- MoRu3 (space group Pmm2): DFT (r2SCAN) density of states within about 0.2 eV of the Fermi level 0.874 states/eV per atom, mean Fermi velocity 4.717 10⁵ m/s, Drude plasma energy (mean over directions) 6.840 eV, resistivity times mean free path, ρλ (mean over directions) 5.953 10⁻¹⁶ Ω m²
- MgSc3N (space group Pm-3m): DFT (r2SCAN) density of states within about 0.2 eV of the Fermi level 0.923 states/eV per atom
- NbW2Pd3 (space group P4/mmm): hybrid DFT (HSE06) density of states within about 0.2 eV of the Fermi level 0.519 states/eV per atom
- ZrRhNiIn (space group F-43m): hybrid DFT (HSE06) density of states within about 0.2 eV of the Fermi level 0.581 states/eV per atom, mean Fermi velocity 4.974 10⁵ m/s, shear modulus (Hill average) 33.92 GPa, Young's modulus (Hill average) 95.26 GPa, elastic constant C11 179.6 GPa, elastic constant C12 158.7 GPa